First-principles data

Q: What does TDDFT on the F centre (PBE0, in an embedded cluster) give for aluminate sodalite Sr4Al6O12Se?
A: The mean energy of the F centre's absorption band by TDDFT is 2.35 eV, the photon energy of the lowest part of the F centre's band by TDDFT is 2.347 eV and the splitting of the F centre's band by TDDFT is 0.00 eV.

Q: What does TDDFT on the F centre (PBE0, in an embedded cluster) give for cubic Ca4Al6O12Se (I-43m, cubic)?
A: The mean energy of the F centre's absorption band by TDDFT is 2.63 eV, the photon energy of the lowest part of the F centre's band by TDDFT is 2.628 eV and the splitting of the F centre's band by TDDFT is 0.00 eV.